Ti2Co8NiGa (P3m1, No. 156) by r2SCAN (remark: doubtful) -> density of states within about 0.4 eV of the Fermi level 0.953 states/eV per atom, spin polarisation near the Fermi level -50.45 %, largest spin moment on one atom 1.847 μB
Co2PtAl4 (R3m), R3m order with 50% unlike pairs by r2SCAN -> density of states within about 0.4 eV of the Fermi level 0.443 states/eV per atom, energy relative to the R-3m order with 100% unlike pairs -66.74 meV/atom
CoPdZrSi2 (C2, No. 5) by r2SCAN -> density of states within about 0.4 eV of the Fermi level 0.575 states/eV per atom, energy relative to the I-4m2 order -30.05 meV/atom
ZrBi2 (Pnma, No. 62) by BEEF-vdW -> density of states within about 0.4 eV of the Fermi level 0.391 states/eV per atom
Nb2WReSe8 (Pmm2, No. 25) by LDA -> density of states within about 0.4 eV of the Fermi level 0.504 states/eV per atom, largest spin moment on one atom 0.000 μB
BeZrIrAl (P4_2/mmc, No. 131) by PBEsol -> density of states within about 0.4 eV of the Fermi level 0.448 states/eV per atom, energy relative to the F-43m order 129.4 meV/atom
V3Te (I-42m) by PBEsol -> density of states within about 0.4 eV of the Fermi level 1.044 states/eV per atom
C10H8Cl2AuI2N2 (P-1) by r²SCAN+D3(BJ)-ATM (remark: doubtful: a missing or small moment may come from starting with too little spin, or none) -> density of states within about 0.4 eV of the Fermi level 0.110 states/eV per atom